Computed values

A Sn dopant on an As site (site 1 of 4) in Al₂In₃PAs₄ in Cm (1 in 12) was studied in r²SCAN, where its cell length a equals 7.260 Å, its cell length b equals 4.192 Å, its lattice constant c equals 17.32 Å, its mean dopant–neighbour distance over the 4 closest atoms equals 2.643 Å and its lattice volume change on a per-atom basis equals 1.874 %.